DFT results

* Al on W's site in a stack of orthorhombic Hf0.5Zr0.5O2 between W(001) electrodes, electrode termination layer at interface 1, bonded to 2 Hf and 8 W atoms, sheet density 7.5×10¹³/cm²: LAK (remark: one site in one model; not checked against measurements) formation energy at the electrode's Fermi level (against fcc Al and bcc W) -0.97 eV
* Si (Fd-3m), recoiling Si atom, bonded to 4 Si, 144-atom cell at 0 K, kicked along [0.29 0 -1], 44° from pointing at a bonded neighbour, on a line that passes 1.4 Å from the Si atom 4.3 Å ahead: r2SCAN molecular dynamics (remark: not checked against measurements; may depend on the cell's size, as an interstitial ended nearer an image of its vacancy; may be too low, as the damage wasn't relaxed; from the kinematics of one head-on collision with a free atom) minimum Xe ion energy to give the threshold recoil (for any lasting damage) 40.8 eV, minimum electron energy to give the threshold recoil (for any lasting damage) 245 keV
* CHCHCCHO(a) → CHCHCCO(a) + H(a) on the Ru(10-15) facet: rev-vdW-DF2 C-H distance in the transition state (breaking bond) 1.60 Å, magnitude of the transition state's imaginary frequency (rigid slab) 821 cm-1, net Bader charge on the adsorbate in the transition state -1.31 e, zero-point correction to the forward barrier -0.20 eV
* aqueous cleavage of the In-O bond of [In(OH)3-OSi(OH)3]⁻ (a cluster model of a silicate of In) by F⁻, +3 explicit H₂O, c(etchant) = 1 mol/L, metal first coordinates the entering group, alternative to the most favorable path found: r2SCAN-D4/SMD//B3LYP-D4 (remark: this method missed its lab check; continuum solvation is poor at so high a charge; the metal has fewer neighbors than in many solids, so may react far more easily than its film; the metal may hold too few waters; ωB97M-V's barriers on metals are below measured ones; forms with a further bridge, which can be much lower, were left out) Gibbs energy barrier at 25 °C (largest rise from the reactants or any minimum reached first) 24.4 kJ/mol
* the gas-phase reaction P(NCO)3 → P(NCO)2 + NCO: ωB97M(2)//PBE0-D3(BJ) (remark: not checked against measurements) bond dissociation enthalpy at 298 K 361.9 kJ/mol
* gas-phase ion-pair formation e⁻ + TaF5(OMe2) → TaF4(OMe2)⁺ + F⁻ + e⁻: ωB97M-V//ωB97X-D3(BJ) (remark: not checked against measurements) thermochemical threshold energy at 0 K 9.24 eV
* reaction AlCl3* → AlCl2* + Cl* on Al-terminated θ-CuAl2(001) precovered with 15.7 Al per nm², surface cell area 1.46 nm²: rev-vdW-DF2 (remark: this method missed its lab check on clean surfaces' barriers) activation barrier from the adsorbed reactant 0.22 eV, energy of the transition state relative to the gas-phase reactant -1.43 eV, energy of the transition state less that on the clean surface, both relative to the gas 0.12 eV
* a-In–Ga–Zn–O with cation ratio In:Ga:Zn = 2:1:1, O atom (bonded to 3 In; 3.04 Å from the defect) at interstitial H (charge -1; as H on metal; nearest metals In at 1.9 Å, In at 1.9 Å, In at 2.9 Å, Zn at 3.3 Å and Ga at 3.4 Å): LAK on r2SCAN geometries (remark: such values missed their lab check; a learned potential made the glass; usually not the lowest form at this charge) quadrupole coupling C_Q of ¹⁷O 3.83 MHz
* zincite (zinc monoxide), N at the O position, lowest-energy configuration for each charge state: DD-r2SCAN (remark: not checked against measurements) lowest principal value of the elastic dipole (positive if it expands the crystal) (charge 0) -1.1 eV, middle principal value of the elastic dipole (positive if it expands the crystal) (charge 0) 2.3 eV, highest principal value of the elastic dipole (positive if it expands the crystal) (charge 0) 2.7 eV
* β-carborundum, W at the C position, q = +2, W relaxed off-site, no electron–phonon scattering, defect density 1e20 cm⁻³: HSE06 (partly with r2SCAN force constants) + T-matrix and Boltzmann transport (remark: the same calculation in r2SCAN missed its lab check on dopants that give free carriers; from a small supercell, whose images affect the defect strongly) mean phonon-defect scattering rate from the mass change alone (2 THz) 4.0 ns⁻¹, mean phonon-defect scattering rate from the mass change alone (3 THz) 50 ns⁻¹, mean phonon-defect scattering rate from the mass change alone (4 THz) 710 ns⁻¹, mean phonon-defect scattering rate from the mass change alone (6 THz) 140 ns⁻¹, mean phonon-defect scattering rate from the mass change alone (8 THz) 67 ns⁻¹, mean phonon-defect scattering rate from the mass change alone (12 THz) 78 ns⁻¹
* a-In–Ga–Zn–O with cation ratio In:Ga:Zn = 2:1:2, O atom (neighbours Ga at 1.82 Å (which has 4 O), Zn at 1.99 Å (4 O), In at 2.06 Å (5 O)), no defects, quench #1, broadening = 1 eV, energy calibrated to expt. ZnO peak: LAK with a full core hole on r2SCAN geometries (remark: such values missed their lab check; a learned potential made the glass) onset of the O K-edge absorption (where the cross-section reaches 0.25 Mb) 531.91 eV, centroid of the O K-edge absorption (over 528 to 548 eV) 538.21 eV, peak energy of the O K-edge absorption (1st of 2 peaks) 535.3 eV, peak energy of the O K-edge absorption (2nd of 2 peaks) 537.0 eV
* solid rhodium formation via RhF6(g) + 3/2 SiH4(g) → Rh(s) + 3/2 SiF4(g) + 3 H2(g): RPBE//rev-vdW-DF2 (remark: this method missed its lab check, putting depositions too far uphill) electronic reaction energy -14.30 eV, reaction free energy with each gas at 1 bar (200 °C) -15.36 eV, reaction free energy with each gas at 1 bar (300 °C) -15.57 eV, reaction free energy with each gas at 1 bar (400 °C) -15.79 eV
* Si_Al in NiAl(100) (Al-terminated, top-plane site): RPBE on rescaled rev-vdW-DF2 geometries (remark: the same calculation in rev-vdW-DF2 missed its lab check on pure metals) segregation energy (from the like site 5.7 Å deep, negative if this site is favored) -0.10 eV
* the reaction HI* → H* + I* on Si-terminated Mo3Si(110): rev-vdW-DF2 (remark: this method missed its lab check) activation barrier from the adsorbed reactant 0.10 eV, energy of the transition state relative to the gas-phase reactant -0.44 eV
* initially bare TiN(100), after adsorbing 16.8 O per nm², reaction O(g) → O(surface), 0.71 nm² cell: rev-vdW-DF2//r2SCAN+rVV10 (remark: not checked against measurements; a rebuilt layer, which a real surface needn't reach; the slab may be too thin) mean reaction energy (from zero up to this coverage) -6.18 eV
* monoclinic HfO2 (P21/c), As on Hf's site, charge -1, atom: O with 3 Hf at 2.08 to 2.13 Å and 1 As at 2.60 Å, 2.6 Å from the defect: HSE06 ΔSCF on r2SCAN geometries (remark: such values missed their lab check) core-level O 1s binding-energy shift (relative to the same site in the perfect crystal) -0.93 eV, core-level O 1s binding-energy shift (relative to the mean over O's sites in the perfect crystal) -0.67 eV
* H-covered InP(001)-2×2, reaction Al(CH3)3(g) + H* → Al(CH3)2* + CH4(g) (exchange with a surface group; the molecule's C atom bonds to the surface group's H atom, and the rest of the molecule stays on the surface) at a surface P atom, one H on each dimer, 1.39 nm² cell: r2SCAN+rVV10 (remark: not checked against measurements) adsorption energy before reaction (negative if bound) -1.11 eV, reaction energy (from the separated reactants to the separated products) -0.98 eV, reaction energy (from the separated reactants to the adsorbed products, before desorption) -1.19 eV, desorption energy of the gaseous product 0.21 eV
* thermal ABC-type ALD of MoSi2 (A = MoO2Cl2, B = SiCl4, C = H2) on Si-terminated tetragonal MoSi2(112), doses: 10 Pa for 2 s then 100 Pa for 10 s then 100 Pa for 10 s, with 5 s purges: a mean-field microkinetic model on rev-vdW-DF2 (worse than guessing on published processes) (remark: this model missed its lab check; some by-products' volatility is assumed; saturation is unsure, as dense layers rebuild the surface; no growth of MoSi2, with solid SiO2 favoured; that may be false, as this functional puts deposition too far uphill) net Mo growth per cycle (100 °C) 0.00 atoms/nm², net Si growth per cycle (100 °C) 0.00 atoms/nm², net Mo growth per cycle (200 °C) 0.00 atoms/nm², net Si growth per cycle (200 °C) 0.00 atoms/nm², net Mo growth per cycle (300 °C) 0.00 atoms/nm², net Si growth per cycle (300 °C) 0.00 atoms/nm²
* gas-phase proton-transfer reaction SiHCl3 + HN(CH3)2 → SiHCl2N(CH3)2 + HCl: ωB97X-D3(BJ) Si-N distance (new bond in the first product) 1.69 Å, Si-N Mayer bond order (new bond in the first product) 1.24, Hirshfeld charge on the Si in the first product 0.37 e, H-Cl distance (new bond in the second product) 1.28 Å, H-Cl Mayer bond order (new bond in the second product) 0.99
* amorphous Ga2O3, Ga atom (bonded to 4 O; 3.99 Å from the defect) at interstitial H (charge +1; as a hydroxyl; nearest metals Ga at 2.3 Å, Ga at 2.3 Å, Ga at 2.8 Å, Ga at 2.8 Å and Ga at 3.2 Å): LAK on r2SCAN geometries (remark: such values missed their lab check; a learned potential made the glass) quadrupole coupling C_Q of ⁷¹Ga 15.6 MHz
* a Ga dangling bond (backed by three N) with Si in place of the Ga near the interface of SiO2 on the polar faces of GaN, 0.6 Å into the GaN from interface 1, the Ga face, (0001), of GaN against SiO2: TASK (remark: one site in one model; shallow levels aren't counted) stable charge with the Fermi level at the VBM of GaN 2 e, stable charge with the Fermi level at the CBM of GaN 0.00 e
* N on O's site in amorphous InGaZnO4 (cooled at 270 K/ps), at an O site originally bonded to Ga at 1.88 Å, In at 2.08 Å, Zn at 2.28 Å, In at 2.36 Å: HSE06 (relaxed in HSE06) (remark: a learned potential made the glass; not checked against measurements, and a related check on crystals missed; one site in one model) reaction energy of filling the O vacancy (negative if favourable) (from ½N2, charge 0 when empty and -1 when filled, Fermi level at the conduction band minimum) 0.54 eV, reaction energy of filling the O vacancy (negative if favourable) (from ½N2, charge +2 when empty and -1 when filled, Fermi level at the conduction band minimum) -0.04 eV
* wurtzite Al0.67Sc0.33N with 16.7% Y on the cation sublattice, (0001) film, biaxial strain ε = -2%, one Al24Sc16Y8N48 quasirandom cell, no domain walls: r2SCAN+rVV10 (remark: not checked against measurements) piezoelectric constant e33 2.32 C/m², piezoelectric constant e31 -0.82 C/m², piezoelectric constant e15 -0.41 C/m², piezoelectric constant e31,f of a clamped film -2.37 C/m²
* hydrogenated amorphous silicon-carbon alloy (a-SiC:H) with 42 at.% H (model composition Si40C44H60), one Ar atom, static, min.-energy site, 1 cell, d(center–nearest atom) = 2.46 Å in pristine glass, min. contact d(Ar···H) = 2.56 Å: r2SCAN+rVV10 (remark: the glass is a bond-switching model) harmonic wavenumber of the guest with the glass held still (highest mode) 130 cm-1, harmonic wavenumber of the guest with the glass held still (2nd highest mode) 60 cm-1, harmonic wavenumber of the guest with the glass held still (3rd highest mode) 20 cm-1